Simulation summary

With r²SCAN, we obtain for an In atom (with a share of the trapped electrons; neighbours O at 2.03, 2.12 and 2.18 Å; nearest metal Ga at 2.83 Å; 3.03 Å from the defect) at interstitial H (charge -1; as a hydroxyl; nearest metals Ga at 2.6 Å, In at 2.9 Å, In at 3.0 Å, Ga at 3.8 Å and Zn at 3.8 Å) in low-density a-InGaZnO4 (ρ = 4.75 g/cm³) (remark: a learned potential made the glass; metals trap two of the electrons, and in HSE06 such forms are almost never as stable as charge +1) a change in atomic-sphere s occupancy Δn_s (same atom, with the defect minus without) of 0.13.